Computed values

Compound & Space group & Method & Volume [Å³ per atom] \\
\hline
orthorhombic Gd₃Ru₂Si₃ & Cmcm & DFT (r2SCAN) & 19.6 \\
orthorhombic Cs₂NdBiO₅ & Imma & DFT (r2SCAN) & 21.7 \\